DFT results

According to PBE, TiSiC₂ (space group P3m1) has a ΔHf of -0.14 eV atom⁻¹.